DFT results

Within r²SCAN+rVV10, Zr3GeO8(001) with an A15 W(100) overlayer is found to have a shortest interfacial contact distance of 2.08 Å and an interfacial dipole of 1.03 eV.

Within r²SCAN+rVV10, AlF3(01-12) with a ThNi2(0001) overlayer is found to have a shortest interfacial contact distance of 2.49 Å and an interfacial dipole of -2.78 eV.